crystal, system, functional, remark, result
solid Gd(C11H20NO2)3 (C11H20NO2 has SMILES COCCN=C(C)C=C([O-])C(C)(C)C), "crystalline molecular solid, P21/c symmetry, primitive-cell Z = 4", rev-vdW-DF2, this method missed its lab check on differences between like compounds; this functional's sublimation energies depend on the pseudopotentials, static sublimation energy (no vibrations) 181.0 kJ/mol; sublimation enthalpy at 298 K (estimated as the static energy minus 2RT) 176.0 kJ/mol; energy to separate the crystal into unrelaxed molecules 191.4 kJ/mol; energy change of a free molecule on relaxing from its shape in the crystal -10.4 kJ/mol
the sublimation Ru2(C5H4Me)2(CO)4(s) → Ru2(C5H4Me)2(CO)4(g), "molecular crystal, space group P21/c, 2 formula units per primitive cell", r²SCAN+rVV10//rev-vdW-DF2, the same calculation in rev-vdW-DF2 missed its lab check on differences between like compounds, static sublimation energy (no vibrations) 141.1 kJ/mol; sublimation enthalpy at 298 K (estimated as the static energy minus 2RT) 136.1 kJ/mol
solid Mo(C5H15N2Si)(NtBu)2Br (C5H15N2Si has SMILES CN(C)[N-][Si](C)(C)C), "molecular crystal, P21/c, Z = 4 per primitive cell, hypothetical packing taken from the W analogue, ordered model of a disordered structure", r²SCAN+rVV10//rev-vdW-DF2, the same calculation in rev-vdW-DF2 missed its lab check on differences between like compounds, static sublimation energy (no vibrations) 117.0 kJ/mol; sublimation enthalpy at 298 K (estimated as the static energy minus 2RT) 112.1 kJ/mol
solid Sn(C5H11)2Cl2 (C5H11 has SMILES [CH2-]CCCC), "molecular crystal, space group P212121, 4 formula units per primitive cell, an ordered model of a disordered crystal", PBE0-D4//rev-vdW-DF2, the same calculation in rev-vdW-DF2 missed its lab check on differences between like compounds, static sublimation energy (no vibrations) 110.3 kJ/mol; sublimation enthalpy at 298 K (estimated as the static energy minus 2RT) 105.3 kJ/mol; D4 dispersion part of the static sublimation energy 104.6 kJ/mol
solid C5H10Ge (SMILES C#[C][Ge]([CH3])([CH3])[CH3]), "molecular crystal, space group P21, 6 formula units per primitive cell, hypothetical packing copied from the Si analogue", r²SCAN+rVV10//rev-vdW-DF2, the same calculation in rev-vdW-DF2 missed its lab check on differences between like compounds, static sublimation energy (no vibrations) 55.0 kJ/mol; sublimation enthalpy at 298 K (estimated as the static energy minus 2RT) 50.0 kJ/mol
solid Zr(C5H5)2(CH6B)2 (CH6B has SMILES [BH3-]C), "molecular crystal, space group Pna21, 4 formula units per primitive cell", rev-vdW-DF2, this method missed its lab check on differences between like compounds; this functional's sublimation energies depend on the pseudopotentials, static sublimation energy (no vibrations) 125.1 kJ/mol; sublimation enthalpy at 298 K (estimated as the static energy minus 2RT) 120.2 kJ/mol; energy to separate the crystal into unrelaxed molecules 130.7 kJ/mol; energy change of a free molecule on relaxing from its shape in the crystal -5.6 kJ/mol
"solid Ba(C9H23N3)(C2H12B2N)2 (C9H23N3 has SMILES CN(C)CCN(C)CCN(C)C, C2H12B2N has SMILES [BH3-][N+]([BH3-])(C)C)", "crystalline molecular solid, P21/c symmetry, primitive-cell Z = 4", rev-vdW-DF2, this method missed its lab check on differences between like compounds; this functional's sublimation energies depend on the pseudopotentials, static sublimation energy (no vibrations) 155.6 kJ/mol; sublimation enthalpy at 298 K (estimated as the static energy minus 2RT) 150.6 kJ/mol; energy to separate the crystal into unrelaxed molecules 163.3 kJ/mol; energy change of a free molecule on relaxing from its shape in the crystal -7.7 kJ/mol
"solid Al(C9H19N)(C3HF6O)3 (C9H19N has SMILES CC1(C)CCCC(C)(C)N1, C3HF6O has SMILES [O-]C(C(F)(F)F)C(F)(F)F)", "molecular crystal, space group P21/c, 4 formula units per primitive cell, hypothetical packing copied from the In analogue", r²SCAN-D4//rev-vdW-DF2, the same calculation in rev-vdW-DF2 missed its lab check on differences between like compounds, static sublimation energy (no vibrations) 123.4 kJ/mol; sublimation enthalpy at 298 K (estimated as the static energy minus 2RT) 118.4 kJ/mol; D4 dispersion part of the static sublimation energy 72.9 kJ/mol
solid Mg(C8H20N2)(hfac)2 (C8H20N2 has SMILES CCN(CC)CCN(C)C), "molecular crystal, SG P21/c, 4 f.u./primitive cell, disordered structure treated as ordered", r²SCAN+rVV10//rev-vdW-DF2, the same calculation in rev-vdW-DF2 missed its lab check on differences between like compounds, static sublimation energy (no vibrations) 138.7 kJ/mol; sublimation enthalpy at 298 K (estimated as the static energy minus 2RT) 133.7 kJ/mol
the sublimation 1/2 Zn2(C7H16NO)2(Et)2(s) → ZnC9H21NO(g) (C7H16NO has SMILES CN(C)CCC(C)(C)[O-]), "molecular crystal, space group P21/c, 2 formula units per primitive cell", r²SCAN-D4//rev-vdW-DF2, the same calculation in rev-vdW-DF2 missed its lab check on differences between like compounds, static sublimation energy (no vibrations) 149.7 kJ/mol; sublimation enthalpy at 298 K 145.7 kJ/mol
the sublimation Ga2(tBu-dad)2H2(s) → Ga2(tBu-dad)2H2(g), "molecular crystal, space group P21/c, 2 formula units per primitive cell, an ordered model of a disordered crystal", r²SCAN-D4//rev-vdW-DF2, the same calculation in rev-vdW-DF2 missed its lab check on differences between like compounds, static sublimation energy (no vibrations) 120.6 kJ/mol; sublimation enthalpy at 298 K (estimated as the static energy minus 2RT) 115.6 kJ/mol; D4 dispersion part of the static sublimation energy 89.3 kJ/mol
"solid Hf(C17H29)(C7H7) (C17H29 has SMILES CC(C)c1c[c-](C(C)C)c(C(C)C)c1C(C)C, C7H7 has SMILES C1=CC=C[CH-]C=C1)", "molecular crystal, space group P21/c, 4 formula units per primitive cell, hypothetical packing copied from the Zr analogue", PBE0-D4//rev-vdW-DF2, the same calculation in rev-vdW-DF2 missed its lab check on differences between like compounds, static sublimation energy (no vibrations) 110.8 kJ/mol; sublimation enthalpy at 298 K (estimated as the static energy minus 2RT) 105.8 kJ/mol; D4 dispersion part of the static sublimation energy 126.7 kJ/mol